Calculated properties

## substitutional Cu on the Sc site at the Σ5 (210)[001] symmetric tilt grain boundary in L1₂-ordered Al3Sc, solute coverage of one atom per 1.12 nm²
RPBE results
remark: not checked against measurements; the solute relaxes over 1 Å off that site
energy change on moving the solute from a substitutional site in bulk Al3Sc to the most stable segregation site: -1.01 eV